DFT results

C6H4F8N2O6 [P-1], -1% uniaxial strain along [100] | r2SCAN+rVV10 | calculated bandgap energy 4.78 eV
triclinic C8H12S4 [P-1] | r2SCAN+rVV10 (remark: doubtful) | CBM effective mass 2.55 m0
rhombohedral AuCo3Ca2 [R-3m] | PBEsol (remark: doubtful) | magneto-crystalline anisotropy energy per atom (positive values indicate an easy axis) 0.111 meV atom⁻¹ | magnetocrystalline anisotropy energy per unit volume (positive values favor an easy axis) 1.100 MJ/m³
tetragonal AlCd2AgTe4 [I-42m] | HSE06 | ΔEf -0.54 eV per atom